## Sn2Pb4SiO8 [I-4m2]
GGA-PBEsol results
CBM effective mass: 0.45 mₑ